Computed values

Compound & Symmetry & Case & Functional & Remark & Result & lab value \\
\hline
Hf2 Se6 Ta1 & - & 2D sheet & LDA & - & work function 5.2 eV & - \\
As1 Au2 O8 P1 & No. 5 & - & PBEsol & - & computed smallest direct gap 1.701 eV & - \\
nickel(II) tungstate & No. 13 & - & B3LYP & not the ground state & computed Eg 3.5 eV & band gap = 2.97 eV (wolframite) \\
dimolybdenum carbide & No. 60 & - & MACE-MPA-0 (machine-learned potential) & - & volume per atom 12 Å³ per atom & - \\